DFT results

Compound & Symmetry & Case & Theory & Remark & Result \\
\hline
freestanding (001)-oriented monoclinic ZrO2 (P21/c) thin film with a thickness of 6 cation layers & - & 1 Al_Zr and 1 H_i in a bare 2×1 cell of 54 Å², dopants in the innermost layers & r²SCAN+rVV10 & not checked against measurements; the k-mesh can miss a band edge & ionisation energy (face with the higher vacuum level) 8.18 eV; ionisation energy (face with the lower vacuum level) 8.11 eV; electron affinity (face with the higher vacuum level) 3.96 eV; electron affinity (face with the lower vacuum level) 3.89 eV; calculated band gap (counting any surface states) 4.23 eV \\
bixbyite In2O3 & Ia-3 & Y on In's site, C2-symmetric In site, charge +2, no free-carrier scattering, 1e20 defects/cm³ & PBEsol (partly with r²SCAN force constants) + T-matrix and Boltzmann transport & the same calculation in r2SCAN missed its lab check on dopants that give free carriers; the defect's scattering is probably a little low & lattice thermal conductivity at 300 K (free paths limited by boundaries to 20 nm) 3.20 W/(m K); lattice thermal conductivity at 300 K (free paths limited by boundaries to 100 nm) 5.12 W/(m K); lattice thermal conductivity at 300 K (free paths limited by boundaries to 1000 nm) 8.46 W/(m K) \\